* LaAsO3 (space group R3m): LDA bulk modulus B_0 48 GPa
* Ni-Au-Zn compound NiAu2Zn (space group I-4m2): PBEsol bulk modulus B_0 172 GPa
* CrAlGa3 (space group R-3m): SevenNet-0 (machine-learned potential) bulk modulus B_0 104 GPa
* TiRh2Sn (space group I4/mmm): r²SCAN bulk modulus B_0 202 GPa
* Sr2In2O2Te3 (space group C2/m): SevenNet-l3i5 (machine-learned potential) bulk modulus B_0 32 GPa
* Rh6Al2B (rhodium aluminum boride) (space group Fm-3m): PET-MAD-S 1.6 (machine-learned potential) bulk modulus B_0 229 GPa
* CaSn2As (calcium tin arsenide) (space group P4/mmm): PBEsol bulk modulus B_0 54 GPa
* Zr-Ti-Sn compound ZrTi5Sn2 (space group I4/mmm): PBEsol bulk modulus B_0 119 GPa